According to DFT-PBEsol, randomly placed Al atoms on Co sites in CoAl in Pm-3m (2.8 per 100 lattice sites, or 6% of the Co sites) has a minimum Co–Co nearest-neighbor distance of 2.77 Å, a minimum Co–Al nearest-neighbor distance of 2.35 Å and a minimum Al–Al nearest-neighbor distance of 2.51 Å.
According to DFT-PBEsol, amorphous solid Co20Si80 (structure obtained by quenching the liquid) (remark: not fully relaxed; a learned potential made the glass) has a d_min(Co–Co) of 2.46 Å, a d_min(Co–Si) of 2.17 Å and a d_min(Si–Si) of 2.27 Å.
According to DFT-PBEsol, Si randomly substituted for Co in cobalt disilicide (CoSi2) in Fm-3m (Co-site fraction 9%, overall site fraction 2.9/100) has a minimum Co–Co nearest-neighbor distance of 3.74 Å, a minimum Co–Si nearest-neighbor distance of 2.21 Å and a minimum Si–Si nearest-neighbor distance of 2.41 Å.